Simulation summary

DFT (PBEsol) predicts that Rh₂PbSnBa₂Ge₄ (Amm2) has a volume per atom of 22.7 Å³ per atom.
DFT (PBEsol) predicts that PtPdNi2Ge4 (Pm) has a volume per atom of 14.6 Å³ per atom.
r²SCAN+rVV10 predicts that Sn₆Pb₂Se₇S (Cm) has a volume per atom of 26.9 Å³ per atom.
DFT (r2SCAN) predicts that AuO (C2/c) has a volume per atom of 16.0 Å³ per atom.
optB88-vdW predicts that IrRuZrSc (F4̄3m) has a volume per atom of 17.1 Å³ per atom.
DFT (PBEsol) predicts that Sn₃In₅Au₄ (I4̄2m) has a volume per atom of 23.8 Å³ per atom.
PET-OMat-S (machine-learned potential) predicts that Co₂Ge₃O₈ (C2/m) has a volume per atom of 10.9 Å³ per atom.
MACE-MPA-0 (machine-learned potential) gives Mo₆Nb (R3̄) a volume per atom of 16.0 Å³ per atom.
SevenNet-0 (machine-learned potential) predicts that AlZr₆O (R3̄) has a volume per atom of 20.1 Å³ per atom.
DFT (r2SCAN) predicts that CuTa₅ (C2/m) has a volume per atom of 17.1 Å³ per atom.
PET-OMat-S (machine-learned potential) gives SnAg₄Sb (P4/mmm) a volume per atom of 20.7 Å³ per atom.
DFT (PBEsol) predicts that Pb3CdTe4 (Cmmm) has a volume per atom of 31.6 Å³ per atom.